Calculated properties

Compound & Space group & Case & Theory & Surface energy per unit area [J/m2] \\
\hline
B2 VFe (111) surface & - & - & r2SCAN & 2.81 \\
rocksalt yttrium phosphide (100) surface & Fm-3m, cubic & - & r2SCAN+rVV10 & 0.97 \\
AgP15 & P-1 & (1-13) surface & r2SCAN+rVV10 & 0.22 \\
ZrMn6Sn6 & P6/mmm & (20-21) surface & RPBE & 1.03 \\
tetragonal barium silver telluride (Ba2AgTe4) & P-4m2, tetragonal & (113) facet & r2SCAN & 0.34 \\
monoclinic potassium gallium sulfate (101) surface & C2/m, monoclinic & - & r2SCAN & 0.39 \\
half-Heusler LuPdBi (210) surface & - & - & r2SCAN+rVV10 & 1.39 \\
monoclinic ZnIrB4C16N16 (100) surface & C2/m, monoclinic & - & r2SCAN+rVV10 & 0.35 \\
rhombohedral Zr3Ru4In intermetallic & R-3m, rhombohedral & (10-14) facet & r2SCAN & 2.34 \\
defect chalcopyrite cadmium indium telluride (102) surface & I-4, tetragonal & - & r2SCAN+rVV10 & 0.49 \\
AlTi4N3 MAX phase (10-11) surface & - & - & PBEsol & 2.23 \\
purple plague (AuAl2) & Fm-3m, cubic & (331) facet & r2SCAN & 1.31 \\
ZnCr2O4 & Fd-3m & (100) surface & r2SCAN & 1.79 \\
tetragonal Sc2ZrBC3 (001) surface & P4/mmm, tetragonal & - & r2SCAN & 1.93 \\
Sc4Ti3O12 & P-1 & (112) surface & r2SCAN & 0.91 \\
cubic yttrium zirconium nitride (YZr3N) & Pm-3m, cubic & (221) facet & r2SCAN & 1.43 \\
monoclinic Cu2SiSe3 (010) surface & Cc, monoclinic & - & r2SCAN & 0.39 \\
GdAl2Si2 & P-3m1 & (10-11) surface & r2SCAN & 0.85 \\
orthorhombic lanthanum tritelluride (010) surface & Cmcm, orthorhombic & - & r2SCAN+rVV10 & 0.17 \\
monoclinic BeSnAsP (221) surface & Cc, monoclinic & - & r2SCAN+rVV10 & 1.08 \\
tetragonal neodymium scandium silicide (Nd2ScSi2) & P4/mbm, tetragonal & (111) facet & r2SCAN & 1.37 \\
monoclinic nickel platinum germanide (NiPtGe2) & P2_1/m, monoclinic & (101) facet, NSP calculation & r2SCAN & 1.30 \\
YNiP & P63/mmc & (10-13) surface, no spin & r2SCAN & 1.64 \\
C15 CsBi2 (210) surface & - & - & r2SCAN+rVV10 & 0.34 \\
orthorhombic cadmium beryllium sulfide (CdBeS2) & Pna2_1, orthorhombic & (120) facet & r2SCAN & 0.50 \\
orthorhombic barium zinc beryllium oxide (Ba8Zn15BeO24) & Fmm2, orthorhombic & (133) facet & r2SCAN & 0.94 \\
orthorhombic ZrMnIr intermetallic & Imma, orthorhombic & (110) facet & r2SCAN & 2.29 \\
orthorhombic Zr2Au3Al4 intermetallic & Cmce, orthorhombic & (021) facet & r2SCAN & 1.59 \\
monoclinic magnesium silicide (MgSi) & P2_1/m, monoclinic & (10-2) facet & r2SCAN & 0.82 \\
B2 ZrPd (111) surface & - & - & LDA & 1.83 \\
orthorhombic Sm2Pd5Cu5 intermetallic & Pmmm, orthorhombic & (111) facet & r2SCAN & 1.57 \\
orthorhombic Sc5Sn4 intermetallic & Pnma, orthorhombic & (001) facet & r2SCAN & 1.19 \\